{"compound": "C2N2Te3", "space_group": "Pnma", "method": "rVV10", "volume [Å3/atom]": 25.5}
{"compound": "InAlSe2", "space_group": "C2/c", "method": "PBEsol", "a-axis length [Å]": 10.08, "b [Å]": 8.064, "c [Å]": 6.177, "crystal density [g/cm3]": 4.989, "average nearest-neighbor distance [Å]": 2.592, "∠(a, c) of the conventional cell [deg]": 127.4}
{"compound": "Zr4GaSi", "space_group": "I422", "method": "r²SCAN", "volume [Å3/atom]": 19.9}
{"compound": "RhPdIn2", "space_group": "P4/mmm", "system": "P4/mmm configuration, 67% heteroatomic pairs", "method": "r²SCAN", "crystal density [g/cm3]": 10.75, "average nearest-neighbor distance [Å]": 2.800, "a-axis length [Å]": 6.280, "c [Å]": 6.874}
{"compound": "HgCd2SSe2", "space_group": "Cm", "method": "LDA", "volume [Å3/atom]": 26.6}
{"compound": "W2CrSe4Te2", "space_group": "P3m1", "system": "at p = 8 GPa", "method": "r²SCAN+rVV10", "volume [Å3/atom]": 19.8}
{"compound": "Ti3Sn", "space_group": "Pm-3m", "system": "+1.2% equibiaxial strain in (110)", "method": "rev-vdW-DF2", "theoretical energy gap [eV]": 0.00}
{"compound": "YAuO2", "space_group": "P6_3/mmc", "system": "+1% equibiaxial strain in (0001)", "method": "PBEsol", "E_strained − E_unstrained [meV per atom]": 1.532, "average in-plane stress (tensile positive) [GPa]": 1.700}